Simulation summary

* Ta2SiO6 (P42/mnm): DFT (r2SCAN) volume per atom 10.3 A^3/atom
* K2HgSiO4 (I-4): DFT (r2SCAN) volume per atom 15.9 A^3/atom